Calculated properties

| Crystal | Space group | System | Method | Remark | Isotropic ⁶⁷Zn hyperfine coupling a [MHz] | Axial ⁶⁷Zn hyperfine coupling b (A∥ = a + 2b) [MHz] |
|---|---|---|---|---|---|---|
| wurtzite ZnO | P63mc | Tc on Zn's site, charge +1, spin 2, about Cs symmetry, nucleus: Zn with 4 O at 1.95 to 2.01 Å, 3.06 Å from the atom with the most spin | DD-PBE0 on HSE06 geometries | the isotropic part lacks core polarization | 3.48 | 0.14 |